When LaGaAl (space group No. 187) is calculated with DFT-PBEsol, the lowest q = 0 optical phonon frequency ν_opt (minus sign if imaginary) is 79.14 1/cm, the phonon-limited in-plane resistivity ρab at 300 K is 34.82 micro-ohm cm, the phonon resistivity ρph parallel to c at T = 300 K is 80.06 micro-ohm cm, the λe-ph is 0.497 and the mean free path of electrons at 300 K is 4.464 nm.
We ran r2SCAN+rVV10 on MgMoSe4 (space group No. 15) (+3% biaxial (010) strain at constant perpendicular cell length) and found that its mean nearest-neighbor separation is 2.457 Å, its distance from molybdenum to the closest atom in its first coordination shell is 2.302 Å and its first-shell Mo bond distance (max.) is 2.803 Å.
We ran DFT-PBEsol on InBAl6N8 (space group No. 156) and found that its E_form is -1.08 eV per atom.
We ran DFT-PBEsol on NiGaSn (space group No. 216) and found that its bulk modulus is 104 GPa.
When In2Te (space group No. 63) (-2% (100) biaxial strain) is calculated with DFT (r2SCAN), the mean density of states in a window of roughly ±0.2 eV centred on EF is 0.346 states/eV per atom, the strain energy is 4.519 meV/atom and the average in-plane stress (tensile positive) is -1.167 GPa.
We ran DFT-PBEsol on MgHgPb2P4 (space group I-4) and found that its c44 is 31.90 GPa, its ν (Hill average) is 0.317, its aggregate compressional wave velocity VP is 3.787 km s⁻¹, its vt (polycrystal) is 1.960 km s⁻¹ and its ΘD (elastic) is 219.5 K.
When MgSnGe2O4 (space group No. 107) is calculated with r2SCAN+rVV10, the E_form is -1.52 eV per atom.
When CsClF6 (space group No. 148) (-1.6% (0001) biaxial strain) is calculated with DFT (r2SCAN), the cell parameter a is 7.654 Å, the unit-cell parameter c is 7.928 Å, the crystal density is 3.497 g cm⁻³, the mean nearest-neighbor separation is 1.955 Å, the distance from chlorine to the closest atom in its first coordination shell is 1.795 Å and the first-shell Cl bond distance (max.) is 1.795 Å.
We ran SevenNet-0 (machine-learned potential) on Ga3PAsSb (space group Cm) (remark: without LO-TO splitting) and found that its ω_max(Γ) is 321 1/cm.
We ran evGW0@r2SCAN on Zn4As2IBr (space group No. 82) (+1.6% (100) biaxial strain) and found that its calculated band-gap energy is 2.41 eV.
We ran DFT-PBEsol on Pt2AsP3 (space group No. 4) and found that its mean atomic volume is 16.0 Å3/atom.
We ran HISS on Ni5AuAg2 (space group No. 42) and found that its magnetization M is 0.63 Bohr magnetons per atom.